compound  symmetry  case  theory  remark  result
rhombohedral TiBaO3  -  Mn(Ba)  HSE06 hybrid DFT  this method missed its lab check on levels  ZPL energy for hole capture by the 0 charge state 2.44 eV; relaxation energy for hole capture in charge state 0 2.08 eV; average phonon energy ⟨ħω⟩ for hole trapping at a defect of charge 0 37 meV; lower bound on the HR factor for hole capture at charge 0 56.0; classical barrier for nonradiative hole capture in charge state 0 0.02 eV
In3AlAs4  P-43m  Pd on Al's site, an ordered alloy  r2SCAN+rVV10 with HSE06 band edges  -  ZPL energy for hole capture by the -1 charge state 0.67 eV
Ge4SeS3  P-1  As on S's site, an ordered alloy, on the 2i site with 3 Ge neighbours at a mean 2.44 Å  HSE06 hybrid DFT  a charge may not be stable; not checked against measurements  ZPL energy for electron capture by the 0 charge state 1.41 eV; E_rel (e⁻ capture at q = 0) 0.20 eV; average phonon energy ⟨ħω⟩ for electron trapping at a defect of charge 0 23 meV; lower-bound estimate of the Huang–Rhys parameter S for electron trapping in charge state 0 8.6; classical nonradiative multiphonon (NMP) barrier for electron capture in charge state 0 1.88 eV; emission peak energy for radiative electron capture in charge state 0 1.21 eV
cubic ordered Mg0.75Cd0.25Te  P-43m, #215  C(i), an ordered alloy  HSE06 hybrid DFT  a lower state may be missing; this method missed its lab check on levels  ZPL energy for electron capture by the +1 charge state 1.82 eV; E_rel (e⁻ capture at q = +1) 1.78 eV
B-Nb2O5  C2/c  interstitial Cr  HSE06 hybrid DFT  a lower state may be missing; this method missed its lab check on levels  ZPL energy for electron capture by the +4 charge state 2.75 eV; E_rel (e⁻ capture at q = +4) 1.21 eV; average phonon energy ⟨ħω⟩ for electron trapping at a defect of charge +4 77 meV; lower-bound estimate of the Huang–Rhys parameter S for electron trapping in charge state +4 15.7; classical nonradiative multiphonon (NMP) barrier for electron capture in charge state +4 0.48 eV; emission peak energy for radiative electron capture in charge state +4 1.53 eV
MgZnO2  Pmc21  Cu on Mg's site, an ordered alloy  r2SCAN with HSE06 band edges  this method missed its lab check on levels  ZPL energy for electron capture by the +1 charge state 2.57 eV; E_rel (e⁻ capture at q = +1) 0.68 eV; average phonon energy ⟨ħω⟩ for electron trapping at a defect of charge +1 62 meV; lower-bound estimate of the Huang–Rhys parameter S for electron trapping in charge state +1 11.0; classical nonradiative multiphonon (NMP) barrier for electron capture in charge state +1 1.32 eV; full width at half maximum of the emission band at 300 K for electron capture at charge +1 0.53 eV
cubic ordered Mg0.125Zn0.875Se  F-43m, #216  Ni(Zn), an ordered alloy, on the 24g site with 4 Se neighbours at a mean 2.46 Å  HSE06 hybrid DFT  this method missed its lab check on levels  ZPL energy for hole capture by the -1 charge state 1.89 eV; relaxation energy for hole capture in charge state -1 0.21 eV; average phonon energy ⟨ħω⟩ for hole trapping at a defect of charge -1 26 meV; lower bound on the HR factor for hole capture at charge -1 8.0; classical barrier for nonradiative hole capture in charge state -1 3.31 eV; emission maximum assuming radiative hole capture by a center of charge -1 1.68 eV
MgAl2O4 spinel  Fd-3m  Ag on Mg's site  DD-RSH-CAM  this method missed its lab check on levels  ZPL energy for electron capture by the 0 charge state 5.42 eV; E_rel (e⁻ capture at q = 0) 1.14 eV; average phonon energy ⟨ħω⟩ for electron trapping at a defect of charge 0 91 meV; lower-bound estimate of the Huang–Rhys parameter S for electron trapping in charge state 0 12.5; classical nonradiative multiphonon (NMP) barrier for electron capture in charge state 0 4.01 eV; emission peak energy for radiative electron capture in charge state 0 4.28 eV
tetragonal ordered Ga0.5Al0.5Sb  P-4m2, #115  Mo(Al), an ordered alloy  DD-RSH-CAM  -  ZPL energy for electron capture by the +1 charge state 0.71 eV; E_rel (e⁻ capture at q = +1) 0.18 eV; average phonon energy ⟨ħω⟩ for electron trapping at a defect of charge +1 16 meV; lower-bound estimate of the Huang–Rhys parameter S for electron trapping in charge state +1 11.0; classical nonradiative multiphonon (NMP) barrier for electron capture in charge state +1 0.38 eV; emission peak energy for radiative electron capture in charge state +1 0.52 eV
cubic ordered In0.25Al0.75P  P-43m, #215  Ti(In), an ordered alloy  r2SCAN with HSE06 band edges  this method missed its lab check on levels  ZPL energy for hole capture by the 0 charge state 1.23 eV; relaxation energy for hole capture in charge state 0 0.18 eV; average phonon energy ⟨ħω⟩ for hole trapping at a defect of charge 0 44 meV; lower bound on the HR factor for hole capture at charge 0 4.0; classical barrier for nonradiative hole capture in charge state 0 1.56 eV; spectral width of the emission at T = 300 K (h⁺ capture, initial q = 0) 0.25 eV
ordered Hf0.5Zr0.5O2  P21, #4  Ag(i), an ordered alloy  r2SCAN with HSE06 band edges  a lower state may be missing; the carriers may be the host's own; the guest may have taken a host atom's site  ZPL energy for hole capture by the -1 charge state 3.89 eV; relaxation energy for hole capture in charge state -1 1.28 eV; spectral width of the emission at T = 300 K (h⁺ capture, initial q = -1) 0.67 eV
cubic ordered Ga0.875Al0.125As  F-43m, #216  Zn(i), an ordered alloy  r2SCAN with HSE06 band edges  a lower state may be missing  ZPL energy for hole capture by the +1 charge state 0.96 eV; relaxation energy for hole capture in charge state +1 0.50 eV; spectral width of the emission at T = 300 K (h⁺ capture, initial q = +1) 0.38 eV
monoclinic ordered Ga0.125Al0.875N  Cm, #8  B(Ga), an ordered alloy  r2SCAN with HSE06 band edges + a polaron self-interaction correction  -  ZPL energy for electron capture by the +1 charge state 4.43 eV; E_rel (e⁻ capture at q = +1) 1.30 eV; average phonon energy ⟨ħω⟩ for electron trapping at a defect of charge +1 58 meV; lower-bound estimate of the Huang–Rhys parameter S for electron trapping in charge state +1 22.4; classical nonradiative multiphonon (NMP) barrier for electron capture in charge state +1 1.89 eV; full width at half maximum of the emission band at 300 K for electron capture at charge +1 0.72 eV
sphalerite-type CdTe  -  Ge(Te)  DD-RSH-CAM  -  ZPL energy for electron capture by the 0 charge state 1.00 eV
YAG (Y3Al5O12)  Ia-3d  Rh on Y's site  DD-RSH-CAM  -  ZPL energy for electron capture by the 0 charge state 4.65 eV; E_rel (e⁻ capture at q = 0) 1.57 eV; average phonon energy ⟨ħω⟩ for electron trapping at a defect of charge 0 70 meV; lower-bound estimate of the Huang–Rhys parameter S for electron trapping in charge state 0 22.6; classical nonradiative multiphonon (NMP) barrier for electron capture in charge state 0 1.51 eV; emission peak energy for radiative electron capture in charge state 0 3.08 eV
tetragonal ordered Mg0.5Zn0.5Se  P-4m2, #115  Pd(Zn), an ordered alloy  DD-RSH-CAM  -  ZPL energy for hole capture by the -1 charge state 1.91 eV; relaxation energy for hole capture in charge state -1 0.36 eV; average phonon energy ⟨ħω⟩ for hole trapping at a defect of charge -1 28 meV; lower bound on the HR factor for hole capture at charge -1 12.9; classical barrier for nonradiative hole capture in charge state -1 1.64 eV; emission maximum assuming radiative hole capture by a center of charge -1 1.55 eV
orthorhombic Si2CN4  Aea2, #41  Ca(Si)  r2SCAN with HSE06 band edges + a polaron self-interaction correction  -  ZPL energy for electron capture by the -1 charge state 3.45 eV; E_rel (e⁻ capture at q = -1) 0.68 eV; average phonon energy ⟨ħω⟩ for electron trapping at a defect of charge -1 97 meV; lower-bound estimate of the Huang–Rhys parameter S for electron trapping in charge state -1 7.0; classical nonradiative multiphonon (NMP) barrier for electron capture in charge state -1 2.85 eV; full width at half maximum of the emission band at 300 K for electron capture at charge -1 0.62 eV
monoclinic ordered Sc0.125Al0.875N  Cm, #8  Ir(Al), an ordered alloy, on the 2a site with 4 N neighbours at a mean 1.91 Å  HSE06 hybrid DFT  -  ZPL energy for electron capture by the +1 charge state 2.97 eV; E_rel (e⁻ capture at q = +1) 0.77 eV; average phonon energy ⟨ħω⟩ for electron trapping at a defect of charge +1 77 meV; lower-bound estimate of the Huang–Rhys parameter S for electron trapping in charge state +1 9.9; classical nonradiative multiphonon (NMP) barrier for electron capture in charge state +1 1.57 eV; emission peak energy for radiative electron capture in charge state +1 2.20 eV
cubic ordered In0.25Al0.75As  P-43m, #215  Ti(Al), an ordered alloy  r2SCAN with HSE06 band edges  this method missed its lab check on levels  ZPL energy for electron capture by the +1 charge state 1.29 eV; E_rel (e⁻ capture at q = +1) 0.14 eV; average phonon energy ⟨ħω⟩ for electron trapping at a defect of charge +1 33 meV; lower-bound estimate of the Huang–Rhys parameter S for electron trapping in charge state +1 4.3; classical nonradiative multiphonon (NMP) barrier for electron capture in charge state +1 2.33 eV; full width at half maximum of the emission band at 300 K for electron capture at charge +1 0.21 eV
tetragonal ordered In0.5Al0.5P  P-4m2, #115  Si(i)  r2SCAN with HSE06 band edges  a lower state may be missing  ZPL energy for electron capture by the +1 charge state 1.30 eV; E_rel (e⁻ capture at q = +1) 0.55 eV; average phonon energy ⟨ħω⟩ for electron trapping at a defect of charge +1 26 meV; lower-bound estimate of the Huang–Rhys parameter S for electron trapping in charge state +1 20.9; classical nonradiative multiphonon (NMP) barrier for electron capture in charge state +1 0.26 eV; full width at half maximum of the emission band at 300 K for electron capture at charge +1 0.41 eV
cubic ordered Mg0.25Zn0.75Se  P-43m, #215  Pd(i), an ordered alloy  HSE06 hybrid DFT  a lower state may be missing; this method missed its lab check on levels  ZPL energy for electron capture by the +1 charge state 1.84 eV; E_rel (e⁻ capture at q = +1) 0.71 eV; emission peak energy for radiative electron capture in charge state +1 1.13 eV; full width at half maximum of the emission band at 300 K for electron capture at charge +1 0.46 eV
3R-MoS2  R3m, #160  Li(Mo)  HSE06 hybrid DFT  -  ZPL energy for hole capture by the -2 charge state 0.73 eV; relaxation energy for hole capture in charge state -2 0.03 eV; emission maximum assuming radiative hole capture by a center of charge -2 0.70 eV; spectral width of the emission at T = 300 K (h⁺ capture, initial q = -2) 0.09 eV
wurtzite CdS  -  Au(Cd)  DD-RSH-CAM  a lower state may be missing; this method missed its lab check on levels  ZPL energy for electron capture by the 0 charge state 1.58 eV; E_rel (e⁻ capture at q = 0) 0.38 eV; average phonon energy ⟨ħω⟩ for electron trapping at a defect of charge 0 29 meV; classical nonradiative multiphonon (NMP) barrier for electron capture in charge state 0 0.96 eV; emission peak energy for radiative electron capture in charge state 0 1.20 eV; full width at half maximum of the emission band at 300 K for electron capture at charge 0 0.35 eV
trigonal NbLiO3  -  Rh(Nb)  DD-RSH-CAM  -  ZPL energy for electron capture by the -1 charge state 3.43 eV; E_rel (e⁻ capture at q = -1) 1.09 eV; average phonon energy ⟨ħω⟩ for electron trapping at a defect of charge -1 90 meV; lower-bound estimate of the Huang–Rhys parameter S for electron trapping in charge state -1 12.1; classical nonradiative multiphonon (NMP) barrier for electron capture in charge state -1 1.24 eV; emission peak energy for radiative electron capture in charge state -1 2.33 eV
rhombohedral YOF  R-3m, #166  Ni(Y)  DD-RSH-CAM  this method missed its lab check on levels  ZPL energy for electron capture by the 0 charge state 5.75 eV; E_rel (e⁻ capture at q = 0) 1.88 eV; average phonon energy ⟨ħω⟩ for electron trapping at a defect of charge 0 71 meV; lower-bound estimate of the Huang–Rhys parameter S for electron trapping in charge state 0 26.5; classical nonradiative multiphonon (NMP) barrier for electron capture in charge state 0 1.99 eV; emission peak energy for radiative electron capture in charge state 0 3.87 eV
ferroelectric LiTaO3  R3c  Ce on Li's site  HSE06 hybrid DFT  a less sure level; not checked against measurements  ZPL energy for hole capture by the +2 charge state 2.87 eV; relaxation energy for hole capture in charge state +2 1.02 eV; average phonon energy ⟨ħω⟩ for hole trapping at a defect of charge +2 69 meV; lower bound on the HR factor for hole capture at charge +2 14.8; classical barrier for nonradiative hole capture in charge state +2 0.84 eV; emission maximum assuming radiative hole capture by a center of charge +2 1.85 eV
Al7BN8  Cm  Cr on B's site, an ordered alloy  HSE06 hybrid DFT  this method missed its lab check on levels  ZPL energy for hole capture by the -1 charge state 2.98 eV; relaxation energy for hole capture in charge state -1 0.84 eV; average phonon energy ⟨ħω⟩ for hole trapping at a defect of charge -1 78 meV; lower bound on the HR factor for hole capture at charge -1 10.7; classical barrier for nonradiative hole capture in charge state -1 1.37 eV; emission maximum assuming radiative hole capture by a center of charge -1 2.14 eV